Calculated properties

At the r2SCAN+rVV10 level, monoclinic ordered K0.2Li0.8Br (space group P21) shows a formation energy per atom of -1.74 eV per atom.
At the r²SCAN level, monoclinic OsSbO4 (space group C2/c) shows a formation energy per atom of -1.25 eV per atom.
At the r²SCAN level, rhombohedral bismuth cobaltite (space group R3) shows a formation energy per atom of -1.21 eV per atom.
According to PBE, orthorhombic CrTa2O6 (space group Immm) has a formation energy per atom of -2.49 eV per atom.
At the r2SCAN0 level, MgSiF6 (space group Fm-3m) shows a formation energy per atom of -3.72 eV per atom.
According to r²SCAN, monoclinic Cs2TlF5 (space group C2/m) has a formation energy per atom of -2.58 eV per atom.
At the r2SCAN+rVV10 level, triclinic Co3O5 (space group P-1) shows a formation energy per atom of -1.28 eV per atom.
At the r²SCAN level, orthorhombic LaEuCo2O6 (space group Pmn21) shows a formation energy per atom of -2.40 eV per atom.
According to r²SCAN, tetragonal YTh2SiN5 (space group P4/ncc) has a formation energy per atom of -1.71 eV per atom.
According to r2SCAN+U+rVV10, orthorhombic KMnI3 (space group Pnma) has a formation energy per atom of -1.16 eV per atom.
At the r²SCAN level, orthorhombic CsYHgTe3 (space group Cmcm) shows a formation energy per atom of -1.20 eV per atom.
According to PBE, tetragonal SrAl2 (space group I41/amd) has a formation energy per atom of -0.20 eV per atom.